monoclinic SrTaON2 (space group C2/m, No. 12) by r²SCAN → conduction-band effective mass along a 0.36 m₀, electron effective mass me* along the b direction 0.51 m₀, electron effective mass perpendicular to the ab plane 38 m₀
tetragonal CaAg4Zn8 (space group I4/mmm, No. 139) by r²SCAN → shortest Zn–Zn bond length 2.54 Å, NN Ag–Zn separation 2.64 Å, NN Ca–Zn separation 3.20 Å
Ca[B(OH)4]2 (space group P-1) by r2SCAN+SOC → bandgap (r2SCAN, SOC included) 5.96 eV
orthorhombic Ti3ZnAl (space group Cmcm, No. 63) by r²SCAN → volume scaling exponent of the magnetic moment 1.10, bulk modulus 112 GPa